Compound & Space group & System & Theory & Electron work function [eV] \\
\hline
YAg$_{2}$Si$_{2}$ (0 0 1) & #139 & outermost layer half a layer of Ag, subsurface Si & DFT (r2SCAN) & 3.58 \\
Nb$_{2}$Rh$_{2}$GaSb (0 0 1) & #122 & outermost layer 2 Rh, subsurface Nb$_{2}$GaSb & DFT (r2SCAN) & 4.05 \\
Sr$_{8}$Cu$_{3}$In$_{4}$N$_{5}$ (0 0 1) & #71 & outermost layer half a layer of Sr, subsurface CuN$_{2}$ & DFT (r2SCAN) & 2.20 \\
CsCl-type ZrPd (1 0 0) & - & outermost layer Pd, subsurface Zr & DFT (r2SCAN) & 4.47 \\
AgIn$_{5}$Te$_{8}$ (1 0 3) & #111 & outermost layer half a layer of AgIn, subsurface 2 Te & r²SCAN+rVV10 & 5.06 \\
CaPtSi$_{3}$ (1 0 0) & #107 & outermost layer CaPtSi$_{3}$, subsurface CaPtSi$_{3}$ & DFT (r2SCAN) & 4.13 \\
LaPdIn$_{5}$ (0 0 1) & #123 & outermost layer LaIn, subsurface 2 In & DFT (r2SCAN) & 2.79 \\
Ge2 Ho1 Pd2(101) surface & I4/mmm & top layer Pd, then Ge & DFT (r2SCAN) & 4.81 \\